## CaAl2Te4 in I422, (100) surface, 8.0 Å film
mTASK results
conduction band minimum below the vacuum level: 2.51 eV

## Rb3TaSe2Po2 in No. 42, (1 1 0) surface plane, 12.7 Å thick film
PBEsol results
conduction band minimum below the vacuum level: 3.26 eV

## Ag3Te in P63/mmc, (0001) surface, 4.7 Å film
PBEsol results
conduction band minimum below the vacuum level: 4.04 eV

## stishovite (SiO2) in No. 136, (1 0 1) surface plane, 9.0 Å thick film
r²SCAN+D3(BJ) results
conduction band minimum below the vacuum level: 2.33 eV
experiment: SiO2 (phase not stated): electron affinity = 0.9 eV

## Ga2AsSb in Pmn21, (010) surface, 16.7 Å film
HSE06 results
conduction band minimum below the vacuum level: 4.07 eV

## Sc2Se3 in No. 166, two-dimensional crystal, 3L
r²SCAN+rVV10 results
conduction band minimum below the vacuum level: 4.95 eV

## ordered Cd0.8Zn0.2Se0.4Te0.6 in No. 44, (0 1 0) surface plane, 6.6 Å thick film
optB88-vdW results
conduction band minimum below the vacuum level: 4.06 eV

## PbSnSSe in No. 11, (0 1 0) surface plane, 6.3 Å thick film
HSE06 results
conduction band minimum below the vacuum level: 3.70 eV

## NbS2H, Te_S in a sheet, 1 out of 18
PBEsol results
remark: doubtful
conduction band minimum below the vacuum level: 4.31 eV

## SrMg2CrN4 in Pmn21, (010) surface, 11.2 Å film
MS-PBEl results
conduction band minimum below the vacuum level: 2.30 eV

## Li2PbO3 in No. 15, (0 1 0) surface plane, 4.6 Å thick film
HSE06 results
conduction band minimum below the vacuum level: 3.61 eV

## Hf3Ti2S10 in C2/m, sheet, 1 layer
r²SCAN+D3(BJ) results
conduction band minimum below the vacuum level: 5.67 eV

## MgCdHgS3 in No. 44, (0 1 0) surface plane, 10.3 Å thick film
MS-PBEl results
conduction band minimum below the vacuum level: 4.03 eV

## Cs2TiF6 in Fm-3m, (110) surface, 12.7 Å film
HSE06 results
conduction band minimum below the vacuum level: 2.52 eV

## Ag3PTe4 in No. 31, (1 1 0) surface plane, 11.3 Å thick film
PBEsol results
conduction band minimum below the vacuum level: 4.31 eV

## GaAl2Sb3 in No. 9, (0 1 0) surface plane, 13.0 Å thick film
r²SCAN+D4 results
conduction band minimum below the vacuum level: 4.09 eV

## ordered MoS0.5SeTe0.5, two-dimensional crystal
LDA results
remark: doubtful
conduction band minimum below the vacuum level: 3.87 eV

## ordered Ba0.5Sr0.5Te in No. 160, (11-20) surface plane, 9.4 Å thick film
HISS results
conduction band minimum below the vacuum level: 2.05 eV

## ordered InP0.25Sb0.75 in No. 160, (11-20) surface plane, 9.0 Å thick film
HSE06 results
conduction band minimum below the vacuum level: 3.70 eV

## InSbS in C2/m, sheet, 2 layers
rVV10 results
conduction band minimum below the vacuum level: 4.16 eV

## ordered GeSe0.5Te0.5 in No. 26, two-dimensional crystal, 2L
HSE12 results
remark: doubtful
conduction band minimum below the vacuum level: 3.38 eV

## Fr2Se, (110) film, about 15 Å thick, with Rb for the outermost Fr
HSE12 results
conduction band minimum below the vacuum level: 1.73 eV

## ordered Ba0.5Ca0.5O in No. 62, (0 1 0) surface plane, 9.2 Å thick film
r²SCAN+rVV10 results
conduction band minimum below the vacuum level: 1.16 eV

## Ba2HgSb2 in No. 36, (1 0 0) surface plane, 4.9 Å thick film
r2SCAN results
conduction band minimum below the vacuum level: 1.40 eV

## CaSnF6 in Fm-3m, (001) surface, 12.7 Å film
HLE17 results
conduction band minimum below the vacuum level: 5.56 eV

## CoCl3, two-dimensional crystal
HSE06+SOC results
conduction band minimum below the vacuum level: 4.64 eV

## CdSe, (10-10) film, about 11 Å thick, with S for the outermost Se
HSE06@PBE results
conduction band minimum below the vacuum level: 4.35 eV

## NiNbO4 in No. 12, (0 0 1) surface plane, 6.1 Å thick film
HSE06 results
conduction band minimum below the vacuum level: 6.70 eV

## Al3BN2P2 in No. 156, (11-20) surface plane, 4.9 Å thick film
vdW-DF-cx results
conduction band minimum below the vacuum level: 3.90 eV

## BaCdAsF in No. 129, (1 0 0) surface plane, 6.6 Å thick film
HSE06 results
conduction band minimum below the vacuum level: 2.69 eV

## K2SnBr4 in No. 12, (0 0 1) surface plane, 15.7 Å thick film
PBEsol results
conduction band minimum below the vacuum level: 2.78 eV

## TiHf2S6 in P-31m, sheet, 2 layers
HSE06 results
conduction band minimum below the vacuum level: 5.21 eV